{"compound": "CaZrO3 perovskite", "system": "P-1 film in (110) orientation, strained 0% along both in-plane directions, a ≤ b in the pseudocubic basis", "method": "PBEsol on r2SCAN+rVV10 geometries", "remark": "this method missed its lab check", "ε∞ along a": 4.63, "ε∞ (E ∥ b)": 4.71, "optical-frequency dielectric constant for E ∥ c": 4.71}
{"compound": "Cu", "space_group": "Fm-3m", "system": "manganese impurity atom on the (111) facet, unreconstructed (557) slab with close-packed, square-faceted steps and 12.4 Å terraces, Mn incorporated into the step edge on Cu lattice sites at 7.6 Å intervals", "method": "GGA-PBEsol", "remark": "converged only to about 0.04 eV", "work-function shift Δφ with respect to the clean surface [eV]": -0.05}
{"compound": "tetragonal (P42/nmc) HfO2:La with La at a cation-site fraction of 6.25% and compensating V_O at an O-site fraction of 1.56%", "system": "in-plane lattice fixed to the polar phase's (111) plane at 0% biaxial strain, most stable orientation of this phase, one Hf30La2O63 special quasirandom structure", "method": "r²SCAN", "remark": "not checked against measurements; the tetragonal cell is distorted, and is tetragonal only on average", "mean optical dielectric constant": 4.69}
{"compound": "gas-phase dissociation AlH(OMe)⁺ → Al(OMe)⁺ + H", "method": "ωB97M-V//ωB97X-D3(BJ)", "remark": "not checked against measurements", "0 K dissociation energy [eV]": 3.42}
{"compound": "H interstitial in amorphous In-Zn-O (In:Zn = 2:1)", "system": "simulation cell of 168 atoms, sample ID 7", "method": "DD-PBE0", "remark": "a learned potential made the glass; not checked against measurements", "(+1/-1) CTL below the CBM (minimum-energy site for each charge, hydridic H only at -1) [eV]": -0.91, "CTL (+1/-1) depth from the CBM, most stable site at each charge [eV]": -0.60}
{"compound": "alpha-quartz SiO2", "space_group": "P3221", "system": "boron-fluorine pair (B_Si–F_O), charge 0, C1 symmetry, atom: the defect's F, with 1 Si as neighbours", "method": "r²SCAN", "highest single-atom vibrational wavenumber with all other atoms frozen [1/cm]": 714, "single-atom vibrational frequency along the axis of intermediate stiffness with all other atoms frozen [1/cm]": 245, "single-atom vibrational frequency in the softest direction with all other atoms frozen [1/cm]": 219}
{"compound": "organosilicate glass (SiCOH) with CH3/Si = 2/3 (Si27C18O45H54 model)", "system": "one NH3 molecule, single-cell bottleneck, center-to-nearest-atom distance 1.9 Å in the pristine glass, closest gas–glass approach 2.11 Å between H and H", "method": "rev-vdW-DF2 on r2SCAN+rVV10 geometries", "remark": "not checked against measurements; the glass is a bond-switching model; what the saddle joins is unconfirmed; the barrier is only a lower bound for its path; a lower path may be missing", "permeation barrier (highest point on the lowest-barrier path through the glass, relative to the free gas) [eV]": 0.05, "Ea for diffusion (highest transition state on the easiest route through the glass vs. the most stable site) [eV]": 0.38}
{"compound": "Nb", "space_group": "Im-3m", "system": "carbon interstitial defect, energetically favored site, carbon surrounded by 6 Nb, supplied by CH4 decomposition giving off H2", "method": "r2SCAN+rVV10 on rescaled r2SCAN geometries", "remark": "the same calculation in r2SCAN missed its lab check on heats of solution", "solution energy without ZPE correction [eV]": 0.16, "heat of solution with the ZPE correction calculated in r2SCAN [eV]": -0.40}
{"compound": "fluorinated α-Al2O3 (0001) surface with an F coverage of 10.2 nm⁻²", "system": "reaction Al* + 3 F* + 2 Ga(NMe2)3(g) → Al vacancy + AlF(NMe2)2(g) + 2 GaF(NMe2)2(g) at a top Al atom (originally bonded to 3 F and 3 O), 1.37 nm² supercell with the surface rebuilt", "method": "HSE06-D3(BJ)//r2SCAN+rVV10", "remark": "r2SCAN+rVV10 missed its lab check on which materials etch; the starting site has a lower form; the surface has many rebuilt forms, and lower ones may exist", "overall reaction energy, normalised to the number of atoms removed [eV]": 5.05}
{"compound": "NH2/CoAl(110) with mixed Al/Co termination", "method": "rev-vdW-DF2", "shortest N–Al bond length between adsorbate and surface [Å]": 1.94, "shortest N–Co bond length between adsorbate and surface [Å]": 2.00, "N-H bond length of the adsorbed species [Å]": 1.02}
{"compound": "the reaction Al(N(CH3)2)* + H* → Al* + HN(CH3)2* on Al-terminated θ-CuAl2(001)", "method": "RPBE//rev-vdW-DF2", "remark": "the saddle is only one stage's, and another may be higher; DFT didn't follow the whole path", "activation energy relative to the separately adsorbed reactants [eV]": 1.02}
{"compound": "amorphous InGaZnO4 (cooled at 270 K/ps)", "system": "O atom (neighbours Zn at 1.91 Å (which has 3 O), Zn at 1.93 Å (4 O), Zn at 2.07 Å (4 O), In at 2.24 Å (5 O); 2.7 Å from the defect) at an O vacancy (charge +1; the missing O was bonded to 2 In, 1 Ga and 1 Zn; nearest metals Ga at 1.9 Å, Zn at 2.0 Å, In at 2.2 Å, In at 2.3 Å and Ga at 3.7 Å)", "method": "HSE06 on r2SCAN geometries", "remark": "a learned potential made the glass; it may ionize in a larger cell; this form is never the stable one in HSE06", "integrated s spin density within the atom's PAW sphere [electrons]": 0.008, "np↑ − np↓ within the atomic PAW sphere [electrons]": 0.023}
{"compound": "MoZn7", "space_group": "Fm-3m", "system": "cell and coordinates from the r²SCAN meta-GGA", "method": "r2SCAN + Boltzmann transport with a constant mean free path", "remark": "this method missed its lab check", "apparent carrier density 1/(e·abs(⟨RH⟩)) at 295 K [×10²² cm⁻³]": 2.39, "Hall mobility at 295 K normalized to a 1 nm mean free path [cm² V⁻¹ s⁻¹]": 1.59}
{"compound": "amorphous Si3N4 with 4.3×10¹⁴ cm⁻² NH2 and 4.3×10¹⁴ cm⁻² NH", "system": "reaction N-H* + Ru(PhEt)(Et-chd) → N-Ru(Et-chd)(PhEt·H)* (Ru(PhEt)(Et-chd) = (1-ethyl-1,4-cyclohexadiene)(ethylbenzene)ruthenium) at a full inhibitor layer of butanal (bound by butanal → C4H8O*; 0.9 per nm²), 1.16 nm² surface unit cell, gas-phase pressure of 10 Pa", "method": "transition-state theory on HSE06-D3(BJ)//r2SCAN+rVV10", "remark": "not checked against measurements; an unconfirmed saddle; its edge-sharing tetrahedra may be unusually reactive; one patch of a glass that a learned potential made; the slab has a lower form; with estimated vibrations", "log10 of the first-order rate constant for reaction of the adsorbed species, in s⁻¹, at 250 °C": -8.6}
{"compound": "O interstitial in amorphous In-Ga-O (In:Ga = 3:1)", "system": "where, in charge state 0, a peroxide bond joins an O bound to Ga (1.90 Å) and In (2.24, 2.45 Å) with an O bound to In (2.18, 2.28 Å), EF at the conduction band bottom, referenced to half the energy of O2", "method": "DD-PBE0", "remark": "a learned potential made the glass; not checked against measurements, and a related check on crystals missed; a single hole may be bound too weakly; one site in one model", "E_form, charge state -1 [eV]": 0.63}
{"compound": "RuF2(NH2)(g) dissociating to RuF2(g) and NH2(g)", "method": "r2SCAN-D4//ωB97X-D3(BJ)", "remark": "not checked against measurements; a ground state's spin is unsure", "bond dissociation energy at 0 K [eV]": 2.16}
{"compound": "wurtzite AlN with Sc on 16.7% of the cation sites", "system": "(0001) film at -1% biaxial strain, one quasi-random Al40Sc8N48 cell, lowest unconstrained path found for polarization reversal in 48 formula units", "method": "GGA-PBEsol", "remark": "not checked against measurements", "ferroelectric switching barrier [meV per formula unit]": 81.5}
{"compound": "gas-phase dissociative electron attachment e⁻ + MoCp2Me2 → MoCpMe2 + Cp⁻", "method": "ωB97M-V//ωB97X-D3(BJ)", "remark": "not checked against measurements; a ground state's spin is unsure", "reaction threshold energy from thermochemistry at 0 K [eV]": 1.86}
{"compound": "Si3H8 adsorbed on Si-terminated NiSi2(111)", "method": "detailed balance with unit sticking on r2SCAN+rVV10//rev-vdW-DF2", "remark": "the same calculation in rev-vdW-DF2 missed its lab check on binding energies", "desorption rate constant at 200 °C, log10(k/s⁻¹)": 11.7, "desorption rate constant at 300 °C, log10(k/s⁻¹)": 12.4, "desorption rate constant at 400 °C, log10(k/s⁻¹)": 12.9}
{"compound": "gaseous POBr2", "system": "name: dibromooxophosphorus", "method": "binary-encounter-Bethe (BEB) theory on Hartree-Fock orbitals with an ωB97M-V threshold", "remark": "not checked against measurements", "maximum total electron-impact ionization cross section [Å²]": 11.1, "incident electron energy at maximum ionization cross section [eV]": 72}
{"compound": "WCl5(ads) on Si0.5Ge0.5(100)-(2×1)-H, with two H per dimer, one on each atom", "system": "adsorbed as the whole molecule, 0.82 per square nanometre", "method": "ωB97M-V//r2SCAN+rVV10", "remark": "not checked against measurements; one random arrangement of the alloy", "adsorption energy, negative when adsorption is favourable [eV]": -0.94}
{"compound": "Si2Cl6 adsorbed on Si(100)-(2×1), with one OH and one H on each dimer, and every OH on the same side of the row", "system": "coverage 0.85 per nm², intact", "method": "rev-vdW-DF2//r2SCAN+rVV10", "remark": "not checked against measurements", "adsorption energy, negative when adsorption is favourable [eV]": -0.56}
{"compound": "the reaction AlH(CH3)Cl* → AlHCl* + CH3* on Al/Rh-terminated RhAl(110)", "method": "harmonic transition-state theory on r2SCAN+rVV10//rev-vdW-DF2", "remark": "the same calculation in rev-vdW-DF2 missed its lab check on barriers; a bond is so stretched that an adsorbate may be little more than its pieces", "log₁₀(k_−1/s⁻¹), reverse step, per site with θ = 1 for each reacting adsorbate, T = 300 °C": 8.2}
{"compound": "wz-AlN:B,Y with 12.5% B and 12.5% Y as percentages of all cation sites", "system": "σ = 0, single SQS configuration, Al36B6Y6N48", "method": "r²SCAN", "remark": "the same calculation in HSE06 missed its lab check", "calculated band gap (counting any defect levels) [eV]": 3.06}